Calculated properties

formula  symmetry  method  result
hexagonal Li2O2  -  r²SCAN with spin–orbit coupling  valence spin splitting 0.00 meV; valence spin splitting coefficient α 0.00 eV Å; conduction spin splitting 0.00 meV; conduction spin splitting coefficient α 0.00 eV Å
KGaW2O8  P-3m1, #164  r²SCAN with spin–orbit coupling  valence spin splitting 0.00 meV; valence spin splitting coefficient α 0.00 eV Å; conduction spin splitting 0.00 meV; conduction spin splitting coefficient α 0.00 eV Å
LaTaN3  C2/m, #12  r²SCAN with spin–orbit coupling  valence spin splitting 0.00 meV; valence spin splitting coefficient α 0.00 eV Å; conduction spin splitting 0.00 meV; conduction spin splitting coefficient α 0.00 eV Å
Li2In2TeS3  C2, #5  r²SCAN with spin–orbit coupling  valence spin splitting 6 meV; valence spin splitting coefficient α 0.31 eV Å; conduction spin splitting 6 meV; conduction spin splitting coefficient α 0.29 eV Å
CsMgInAs2  C2/m, #12  r²SCAN with spin–orbit coupling  valence spin splitting 0.00 meV; valence spin splitting coefficient α 0.00 eV Å; conduction spin splitting 0.00 meV; conduction spin splitting coefficient α 0.00 eV Å
CsTlGeO4  P2_1/m, #11  r²SCAN with spin–orbit coupling  valence spin splitting 0.00 meV; valence spin splitting coefficient α 0.00 eV Å; conduction spin splitting 0.00 meV; conduction spin splitting coefficient α 0.00 eV Å
C4H8O2S2  P21/c  r²SCAN with spin–orbit coupling  valence spin splitting 0.00 meV; valence spin splitting coefficient α 0.00 eV Å; conduction spin splitting 0.00 meV; conduction spin splitting coefficient α 0.00 eV Å
Mg2TeS  I-42d, #122  r²SCAN with spin–orbit coupling  valence spin splitting 0.00 meV; conduction spin splitting 0.00 meV